Calculated properties

Meep, on r2SCAN+U with the gap of HSE06 gives CuO3Ti (Cc) a wire-grid extinction ratio at 193 nm of 47.7 dB and a wire-grid transmittance at 193 nm of 27 %.

Meep, on r2SCAN with the gap of HSE06 gives BiCs4Dy3S6Se2 (R-3m) a wire-grid extinction ratio at 193 nm of 39.0 dB and a wire-grid transmittance at 193 nm of 27 %.

Meep, on r2SCAN with the gap of HSE06 gives InN (P42/mnm) a wire-grid extinction ratio at 193 nm of 31.8 dB and a wire-grid transmittance at 193 nm of 29 %.

Meep, on r2SCAN with the gap of HSE06 predicts that Ca2AlNbO6 (P21/c) has a wire-grid extinction ratio at 193 nm of 29.6 dB and a wire-grid transmittance at 193 nm of 27 %.

Meep, on r2SCAN with the gap of HSE06 gives InO6Rh2Y (Pmc21) (gap: HSE06, wavelength: 193, period: 100, width: 30, height: 150) a wire-grid extinction ratio at 193 nm of 39.2 dB and a wire-grid transmittance at 193 nm of 26 %.

Meep, on r2SCAN+rVV10 with the gap of HSE06 predicts that NaLiTe (Pnma) has a wire-grid extinction ratio at 193 nm of 23.3 dB and a wire-grid transmittance at 193 nm of 31 %.

Meep, on r2SCAN with the gap of VASP's G₀W₀@r2SCAN gives CrNi2O8W (Amm2) (gap: G0W0, wavelength: 193, period: 100, width: 30, height: 150) a wire-grid extinction ratio at 193 nm of 29.0 dB and a wire-grid transmittance at 193 nm of 31 %.

Meep, on r2SCAN with the gap of HSE06 gives Pt2SSe (P-4m2) a wire-grid extinction ratio at 193 nm of 33.4 dB and a wire-grid transmittance at 193 nm of 26 %.